DFT results

| Crystal | Space group | Functional | Hole conductivity effective mass (directional harmonic mean) [mₑ] | G$_{H}$ [GPa] | Aggregate Young's modulus Y (VRH) [GPa] | Highest Gamma-point phonon wavenumber of the calculated cell [cm⁻¹] | Hill-averaged Poisson ratio | Polycrystalline longitudinal sound velocity [km s⁻¹] |
|---|---|---|---|---|---|---|---|---|
| Th$_{4}$N$_{4}$Cl$_{3}$F | Cm, No. 8 | DFT-PBEsol | 1.084 | 14.48 | 36.67 | 607.5 | 0.266 | 2.557 |